Computed values

- NbW2MoS8 (space group Pmm2): GFN1-xTB (tight binding) (remark: without LO-TO splitting) highest zone-center phonon 428 cm⁻¹
- ordered Sn₀.₃Ge₀.₃Si₀.₄ (space group Imm2), (001) biaxial strain, ε = +0.75%: PBE volume 25.9 Å³ per atom